Computed values

Within r2SCAN+D3(BJ), CdZn₂STe₂ [I4̄m2, tetragonal] is found to have a calculated band gap Eg of 1.3 eV.